First-principles data

Formula	Method	Remark	Result
N on O's site in amorphous Ga-Zn oxide (Ga:Zn = 1:5)	r2SCAN meta-GGA	a learned potential made the glass; not checked against measurements, and a related check on crystals missed	standard deviation over sites of the reaction energy of filling the O vacancy (from ½N2, charge 0 when empty and -1 when filled, Fermi level at the conduction band minimum) 0.45 eV; standard deviation over sites of the reaction energy of filling the O vacancy (from ½N2, charge +2 when empty and -1 when filled, Fermi level at the conduction band minimum) 0.80 eV
O-site Cl dopant in amorphous InGaZnO (In/Ga/Zn = 1/3/2)	DD-PBE0	a learned potential made the glass; not checked against measurements	standard deviation over sites of the reaction energy of filling the O vacancy (from ½Cl2, charge 0 when empty and +1 when filled, Fermi level at the conduction band minimum) 0.46 eV; standard deviation over sites of the reaction energy of filling the O vacancy (from ½Cl2, charge +2 when empty and +1 when filled, Fermi level at the conduction band minimum) 0.64 eV
one Cl atom replacing one O atom in a-InGaZnO₄ cooled at a rate of 270 K ps⁻¹	HISS	a learned potential made the glass; not checked against measurements; the sites that gave a value needn't be typical	standard deviation over sites of the reaction energy of filling the O vacancy (from ½Cl2, charge 0 when empty and +1 when filled, Fermi level at the conduction band minimum) 0.63 eV; standard deviation over sites of the reaction energy of filling the O vacancy (from ½Cl2, charge +2 when empty and +1 when filled, Fermi level at the conduction band minimum) 1.15 eV
O-site N dopant in amorphous InGaZnO (In/Ga/Zn = 3/2/1)	DD-PBE0	a learned potential made the glass; not checked against measurements, and a related check on crystals missed	standard deviation over sites of the reaction energy of filling the O vacancy (from ½N2, charge 0 when empty and -1 when filled, Fermi level at the conduction band minimum) 0.49 eV; standard deviation over sites of the reaction energy of filling the O vacancy (from ½N2, charge +2 when empty and -1 when filled, Fermi level at the conduction band minimum) 0.65 eV